Computed values

* TaFe2 [Fd-3m, #227]: PBEsol largest on-site spin moment 1.255 μB, ν_H 0.267, longitudinal wave velocity of the polycrystalline aggregate 5.178 km s⁻¹, transverse wave speed c_T in a polycrystalline solid 2.921 km s⁻¹, θ_D from elastic constants 416.6 K
* HfV4Bi9 [P4/n, #85]: PBE largest on-site spin moment 2.040 μB